DFT results

compound  symmetry  method  result
ErYSe2  P4/mmm  r²SCAN  density 7.36 g cm⁻³; E_hull (compound itself excluded from the hull) 10 meV per atom; electronic DOS g(EF) 0.48 per eV per atom
NaLiCuAsS4  I-4  r²SCAN+rVV10  density 3.03 g cm⁻³; cohesive energy per atom 3.50 eV atom⁻¹